## delafossite CuLaO<sub>2</sub>, (11-20) surface, 9.6 Å film
HSE06 hybrid DFT results
ionization energy: 4.50 eV